formula; space group; system; method; remark; frequency of the lowest phonon-scattering resonance, sharp or broad, determined from scattering phase shifts [THz]
4H-SiC; P6₃mc; Er(Si) defect, 4H polytype, quasicubic silicon site, -1 charge state; PBEsol (partly with r²SCAN force constants) + T-matrix; "not checked against measurements; the defect's scattering is probably a little low; a charged defect's resonance can depend on the cell's size; from a small supercell, whose images affect the defect strongly"; 2.9